BaLaCuTe3 (space group Pnma), (001) surface by the study of adsorption in HSE06+D4 (starting from r2SCAN+rVV10's structures) -> HSE06-D4 E_ad of O 1.48 eV, HSE06-D4 E_ad of S 0.02 eV, E_ads(O) − E_ads(S) (HSE06+D4) 1.461 eV
chalcopyrite ZnSnAs2 (space group I-42d), (110) surface by the study of adsorption in HSE06+D4 (starting from r2SCAN+rVV10's structures) -> HSE06-D4 E_ad of O 1.28 eV, HSE06-D4 E_ad of S -0.03 eV, E_ads(O) − E_ads(S) (HSE06+D4) 1.314 eV